First-principles data

Q: What does PBEsol+DMFT give for tetragonal HfTiSi [P4/nmm]?
A: The largest long-lived d-shell local moment in the paramagnetic state is 0.268 Bohr magnetons, the instantaneous d-shell moment (maximum over sites) is 1.653 Bohr magnetons and the effective mass enhancement is 1.223.

Task: estimate the PBEsol result for Ca6PtAg [Amm2] (+1.5% uniaxial strain along [010]).
Answer: softest optical mode frequency at q = 0 (negative if unstable) 56.29 1/cm